Simulation summary

Within DFT-HSE06, orthorhombic BiF3 is found to have a calculated band gap of 6.2 eV.
Within r2SCAN+rVV10, Pd2Cu2H (P4/mmm) is found to have a calculated band gap of 0.0 eV.
Within DFT-HSE06, Hg5I2 (C2/m) is found to have a calculated band gap of 0.9 eV.
Within DFT-HSE06, CaZn2F6 (Pnma, no. 62) is found to have a calculated band gap of 6.9 eV.
Within DFT-HSE06, ZrMoN2 (P6_3/mmc, no. 194) is found to have a calculated band gap of 0.0 eV.
Within DFT-HSE06, CuCdAlTe3 (C2221) is found to have a calculated band gap of 1.9 eV.
Ba4Cu2Sc2O9 (Fmmm, no. 69) was studied in DFT-r2SCAN, where its calculated band gap equals 0.8 eV.
Sr3MoO6 (R-3, no. 148) was studied in r2SCAN+U, where its calculated band gap equals 3.0 eV.
Within r2SCAN+rVV10, NiTe (P4/nmm) is found to have a calculated band gap of 0.0 eV.
Within DFT-r2SCAN, Sc3Ga5O12 (Cm, no. 8) is found to have a calculated band gap of 3.7 eV.
Within DFT-HSE06, LaAuO (P4/nmm, no. 129) is found to have a calculated band gap of 0.3 eV.
Within DFT-r2SCAN, La3RuTl (Pnma, no. 62) is found to have a calculated band gap of 0.0 eV.